We ran DFT-PBE on a neutral P-on-Ga antisite (next to 1 P and 3 Sb) in Ga3PAsSb [P3m1] (24-atom cell) and found that its theoretical gap between the highest occupied and lowest unoccupied levels is 0.000 eV.

We ran PBE+D3(BJ) on a carbon-on-nitrogen substitution (C_N) (next to 3 Al and 1 Ga) in trigonal Ga₅AlN₃P₃ [P3m1] (1 out of 9) and found that its theoretical gap between the highest occupied and lowest unoccupied levels is 0.000 eV.

When a calcium-on-scandium substitution (Ca_Sc) (site 2 of 3) in tetragonal Sc₅GaN₆ [P4/mmm] (1 out of 20) is calculated with PW91, the theoretical gap between the highest occupied and lowest unoccupied levels is 0.000 eV.

We ran rev-vdW-DF2 on a neutral W-on-Te antisite in WSeTe [P-6m2] (under -0.5% of biaxial strain in the (0001) plane, 24-atom cell) and found that its theoretical gap between the highest occupied and lowest unoccupied levels is 0.000 eV.